* α-cristobalite SiO₂(101) surface with 4.9 single silanol groups per nm², band of the symmetric Ga-C stretch of CH3 bonded to Ga (one mode per cell) at the reacting site after the step Hf-O-H* + GaMe3 → Hf-O-GaMe2* + CH4 (earlier: HfCl4 binds at O-H and loses Cl as HCl, then H2O replaces the grafted group's Cl with OH, releasing HCl (three times)), 1.6 nm² supercell: r²SCAN+rVV10 (remark: the product may have lower forms) average length of the bonds undergoing the stretching vibration 1.950 Å, Cartesian interatomic force constant along the bond 12.6 eV/Å²